We ran r2SCAN on chlorine solute at the Σ7 CSL symmetric tilt boundary (321)[-111] in fcc rhodium (substituting on the most open Rh site, one solute atom per 0.81 nm²) (remark: this method missed its lab check) and found that its segregation energy from a substitutional site in bulk Rh (negative if bound) is -1.62 eV.